First-principles data

Ni6Au3Zn2Cu in C2/m by HISS (remark: doubtful: the cell isn't fully relaxed) -> theoretical Eg 0.00 eV
C6N4 in P21/c, at 0.5 GPa by HSEsol -> theoretical Eg 2.93 eV
Ti4N in Pm-3m, on the lattice of Zr4N by HSE06 -> theoretical Eg 0.00 eV
Hf2MoTiN2 in Amm2 by HSE06 -> theoretical Eg 0.00 eV